DFT results

Crystal	Space group	Case	Method	Remark	Result
tetragonal Ti2Ir2NiCuAl2	P-4m2, No. 115	neutral Ti_Cu defect, 32-site supercell	r2SCAN	-	mean radial displacement of the defect's first coordination shell (positive outward) 0.042 Å; max. displacement of host atoms 0.065 Å
rhombohedral Sc2PbZrO6	R3, No. 146	neutral V_Sc defect (site 2 of 2), 70-site supercell	r2SCAN	doubtful: the cell isn't fully relaxed	total spin moment per cell 1 μ_B; largest on-site spin moment 0.209 μ_B
monoclinic Ba2AgCu(010)	P2_1/m, No. 11	9.3 Å thin film	MS-B86bl	-	theoretical band-gap energy 0.0 eV
tetragonal LaCrCl2F4	I4/mmm, No. 139	-	optPBE-vdW	doubtful	hole eff. mass (directional harmonic avg.) 5.101 m_e